[DFT (r2SCAN)] Hf6C5O in C2/m, monoclinic: modulus of rigidity = 191 GPa, Young's modulus = 455 GPa
[DFT (r2SCAN)] ZnHfO3 in R-3c, rhombohedral: r2SCAN-calculated ε_inf = 4.38